Calculated properties

Calculations on AuFRaSe (No. 129) (lattice parameters set to RaAuSF values) with GGA-PBEsol yield a lowest optical phonon at the zone centre (negative if imaginary) of -43.44 cm⁻¹.